Computed values

thermal ALD of Ir on Ir(100) from Ir(EtCp)(chd), then N2H4, doses: 10 Pa for 2 s then 100 Pa for 10 s, with 5 s purges, chd: 1,3-cyclohexadiene by a mean-field microkinetic model on optB88-vdW//rev-vdW-DF2 (worse than guessing on published processes) (remark: this model missed its lab check; the model has no sink for the precursor's carbon, so any that stays limits growth; no growth of Ir, with solid C favoured; that may be false, as this functional puts deposition too far uphill; the cycles swing, perhaps falsely, and their mean is taken) => net Ir atom uptake per ALD cycle at 300 °C 0.13 atoms/nm²